Formula	Symmetry	System	Theory	Remark	Result
ordered Sc0.4Al0.6N	Imm2	neutral scandium vacancy (VSc), 50 atoms per supercell, pure elements as reference	SevenNet-0 (machine-learned potential)	-	formation enthalpy 8.26 eV
Hf4ZrS5Se5	P3m1	iodine-on-sulfur substitution (IS) (site 2 of 5), 1 in every 15 substituted	rVV10	-	energy of substitution 0.84 eV
LaIr2Ga2	I4/mmm	-	DFT (r2SCAN)	-	a-axis length 4.305 Å; c lattice constant 10.16 Å
Pb3S2I2	-	(110)-oriented film, thickness: approx. 12 Å, indexing: ordered cell, substitution: Sr for outermost Pb	hybrid DFT (HSE06)	-	E_vac − E_CBM 3.68 eV
V2Mo13	P-1	(100) surface plane, film 10.2 angstroms in thickness	DFT (PBEsol)	-	E_vac − E_F 4.06 eV
AuAg4In	P3m1	(11-20) surface plane, film 5.9 angstroms in thickness	DFT (PBEsol)	doubtful	density of states N(E) averaged over approximately E_F ± 0.2 eV 0.342 states/eV per atom
copper(II) metavanadate	P-1	-	DFT (r2SCAN)	-	net magnetization 0.11 μB/atom
MgNiSi	P4/nmm	(100) surface plane, film 7.7 angstroms in thickness	DFT (PBEsol)	-	surface energy σ 1.36 J/m²